Computed values

Ca3SeC3 (space group P-6m2) (-1% biaxial strain in the (0001) plane) was studied in hybrid DFT (HSE06), where its lattice constant a equals 4.044 Å, its lattice constant c equals 9.271 Å, its density equals 2.976 g/cm³, its mean distance to the nearest neighbour equals 2.116 Å, its shortest distance from C to its first shell of neighbours equals 1.325 Å and its longest distance from C to its first shell of neighbours equals 1.325 Å.

Within MACE-MPA-0 (machine-learned potential), Sn7Se4Te3 (space group R3m) is found to have a shear modulus (Hill average) of 20.35 GPa, a Young's modulus (Hill average) of 52.64 GPa, an elastic constant C11 of 69.64 GPa, an elastic constant C12 of 25.08 GPa, an elastic constant C13 of 34.76 GPa and an elastic constant C33 of 54.36 GPa.